Simulation summary

* Gd2AgZn(110) (P4/mmm), 5.1 Å film: r2SCAN+SOC electronic DOS in a window of about ±0.2 eV centered on the Fermi energy 0.966 states/eV per atom, maximum atom-resolved spin moment 7.070 μ_B, maximum absolute local orbital moment 0.028 μ_B
* Y2Hf2N3 (C2/m), (001) surface, 10.9 Å film: r2SCAN electron work function 3.71 eV